compound  symmetry  case  theory  result
Ga$_{6}$P$_{3}$SbAs$_{2}$  Cm  -  GFN1-xTB (tight binding)  shear modulus (Hill average) 32.60 GPa; Young's modulus (Hill average) 83.31 GPa; highest zone-centre vibration of the computed cell 320.5 cm⁻¹; Poisson's ratio (Hill average) 0.278; Vickers hardness (empirical estimate) 4.923 GPa; longitudinal speed of sound in a polycrystal 4.836 km/s
Zn$_{2}$Ca$_{3}$P$_{4}$  C2/m  -  PET-MAD-S 1.6 (machine-learned potential)  shear modulus (Hill average) 38.62 GPa; Young's modulus (Hill average) 95.83 GPa; Poisson's ratio (Hill average) 0.241; longitudinal speed of sound in a polycrystal 5.767 km/s; transverse speed of sound in a polycrystal 3.371 km/s; elastic Debye temperature 407.6 K
Ag$_{3}$LaSi$_{2}$  Cmmm  -  PET-MAD-S 1.6 (machine-learned potential)  shear modulus (Hill average) 32.35 GPa; Young's modulus (Hill average) 86.71 GPa; Poisson's ratio (Hill average) 0.340; longitudinal speed of sound in a polycrystal 4.259 km/s; transverse speed of sound in a polycrystal 2.096 km/s; elastic Debye temperature 260.3 K
Al$_{7}$Nb  P2/m  -  PET-OMAD-S (machine-learned potential)  shear modulus (Hill average) 49.84 GPa; Young's modulus (Hill average) 128.1 GPa; Poisson's ratio (Hill average) 0.285; longitudinal speed of sound in a polycrystal 6.767 km/s; transverse speed of sound in a polycrystal 3.709 km/s; elastic Debye temperature 487.1 K
SnSr$_{4}$P  P4/mmm  -  PET-MAD-S 1.6 (machine-learned potential)  shear modulus (Hill average) 12.36 GPa; Young's modulus (Hill average) 32.58 GPa; elastic constant C11 49.45 GPa; elastic constant C12 28.28 GPa; elastic constant C13 13.37 GPa; elastic constant C33 59.74 GPa
PdPt2Pb2  R-3m  -  PET-OMat-S (machine-learned potential)  shear modulus (Hill average) 17.25 GPa; Young's modulus (Hill average) 48.91 GPa; elastic constant C11 116.1 GPa; elastic constant C12 97.79 GPa; elastic constant C13 83.85 GPa; elastic constant C33 126.1 GPa
Zn$_{2}$Cd$_{3}$SeS$_{3}$Te  Cm  -  PBEsol  shear modulus (Hill average) 20.56 GPa; Young's modulus (Hill average) 55.14 GPa; highest zone-centre vibration of the computed cell 311.9 cm⁻¹; energy of mixing from Cd3Zn2Se4Te and Cd3Zn2S4Te in the Imm2 structure 0.794 meV/atom; Poisson's ratio (Hill average) 0.341; longitudinal speed of sound in a polycrystal 4.042 km/s
GaInCu$_{2}$O$_{4}$  Pmma  -  PET-OMat-S (machine-learned potential)  shear modulus (Hill average) 42.79 GPa; Young's modulus (Hill average) 115.6 GPa; Poisson's ratio (Hill average) 0.351; longitudinal speed of sound in a polycrystal 5.534 km/s; transverse speed of sound in a polycrystal 2.650 km/s; elastic Debye temperature 379.3 K
ZrBi$_{2}$BaO$_{6}$  R$\bar{3}$  -  PBEsol  shear modulus (Hill average) 32.33 GPa; Young's modulus (Hill average) 83.45 GPa; elastic constant C11 124.5 GPa; elastic constant C12 66.75 GPa; elastic constant C13 29.69 GPa
FeInCaF$_{6}$  P312  -  SevenNet-l3i5 (machine-learned potential)  shear modulus (Hill average) 9.23 GPa; Young's modulus (Hill average) 24.85 GPa; elastic constant C11 57.21 GPa; elastic constant C12 37.38 GPa; elastic constant C13 16.02 GPa; elastic constant C33 24.96 GPa
NbZr4TiN6  P4mm  -  PET-OMat-S (machine-learned potential)  shear modulus (Hill average) 123.8 GPa; Young's modulus (Hill average) 317.8 GPa; elastic constant C11 413.6 GPa; elastic constant C12 212.7 GPa; elastic constant C13 121.8 GPa; elastic constant C33 456.3 GPa
HgZn$_{4}$S$_{5}$  R3m  -  PET-MAD-S 1.6 (machine-learned potential)  shear modulus (Hill average) 28.10 GPa; Young's modulus (Hill average) 74.34 GPa; elastic constant C11 111.1 GPa; elastic constant C12 49.00 GPa; elastic constant C13 43.80 GPa; elastic constant C33 134.8 GPa
AlAuS$_{2}$  P4$_{2}$/m  -  MACE-MPA-0+D3(BJ) (machine-learned potential)  shear modulus (Hill average) 11.45 GPa; Young's modulus (Hill average) 28.25 GPa; energy relative to the R-3m structure 119.2 meV/atom; Poisson's ratio (Hill average) 0.233; longitudinal speed of sound in a polycrystal 2.547 km/s; transverse speed of sound in a polycrystal 1.502 km/s
Sc5In3N8  R-3m  -  PET-MAD-S 1.6 (machine-learned potential)  shear modulus (Hill average) 125.4 GPa; Young's modulus (Hill average) 309.2 GPa; elastic constant C11 391.9 GPa; elastic constant C12 103.6 GPa; elastic constant C13 89.67 GPa; elastic constant C33 389.3 GPa
B$_{4}$As$_{3}$P  Cm  -  PET-OMAD-S (machine-learned potential)  shear modulus (Hill average) 110.7 GPa; Young's modulus (Hill average) 261.9 GPa; highest zone-centre vibration of the computed cell 728.3 cm⁻¹; energy of mixing from BP and BAs in the P63mc structure 11.84 meV/atom; Poisson's ratio (Hill average) 0.182; Vickers hardness (empirical estimate) 16.72 GPa
Ru$_{3}$VB  Pm$\bar{3}$m  -  SevenNet-0 (machine-learned potential)  shear modulus (Hill average) 76.22 GPa; Young's modulus (Hill average) 204.6 GPa; elastic constant C11 423.2 GPa; elastic constant C12 112.2 GPa; elastic constant C44 45.21 GPa; Poisson's ratio (Hill average) 0.342
BeCd4Se5  R3m  -  PET-MAD-S 1.6 (machine-learned potential)  shear modulus (Hill average) 16.52 GPa; Young's modulus (Hill average) 44.74 GPa; elastic constant C11 69.44 GPa; elastic constant C12 39.90 GPa; elastic constant C13 35.85 GPa; elastic constant C33 101.7 GPa
NiPdFe  I4mm  -  MACE-MPA-0 (machine-learned potential)  shear modulus (Hill average) 68.33 GPa; Young's modulus (Hill average) 180.7 GPa; elastic constant C11 263.7 GPa; elastic constant C12 76.78 GPa; elastic constant C13 154.7 GPa; elastic constant C33 236.5 GPa
In$_{3}$Ni$_{2}$Zr  P6/mmm  -  PET-OMat-S (machine-learned potential)  shear modulus (Hill average) 47.42 GPa; Young's modulus (Hill average) 124.2 GPa; elastic constant C11 149.6 GPa; elastic constant C12 80.45 GPa; elastic constant C13 83.78 GPa; elastic constant C33 188.9 GPa
CaMg2Sb2  P-3m1  at 8 GPa  PBEsol  shear modulus (Hill average) 34.65 GPa; Young's modulus (Hill average) 89.78 GPa; elastic constant C11 121.4 GPa; elastic constant C12 57.01 GPa; elastic constant C13 50.86 GPa
LuBa$_{2}$AsO$_{6}$  Fm$\bar{3}$m  -  PBEsol  shear modulus (Hill average) 95.90 GPa; Young's modulus (Hill average) 238.6 GPa; elastic constant C11 286.8 GPa; elastic constant C12 89.54 GPa; elastic constant C44 94.14 GPa
Ta3NbCr2  P4/mmm  -  SevenNet-0 (machine-learned potential)  shear modulus (Hill average) 18.65 GPa; Young's modulus (Hill average) 54.34 GPa; elastic constant C11 300.0 GPa; elastic constant C12 183.0 GPa; elastic constant C13 190.5 GPa; elastic constant C33 206.5 GPa
Cs2LiAgThO4  Cm  -  MACE-MPA-0 (machine-learned potential)  shear modulus (Hill average) 14.82 GPa; Young's modulus (Hill average) 39.17 GPa; Poisson's ratio (Hill average) 0.322; longitudinal speed of sound in a polycrystal 3.029 km/s; transverse speed of sound in a polycrystal 1.552 km/s; elastic Debye temperature 189.8 K
TiSi$_{3}$O$_{8}$  P2/m  -  r2SCAN  shear modulus (Hill average) 190.8 GPa; Young's modulus (Hill average) 469.1 GPa; Poisson's ratio (Hill average) 0.229; longitudinal speed of sound in a polycrystal 11.28 km/s; transverse speed of sound in a polycrystal 6.689 km/s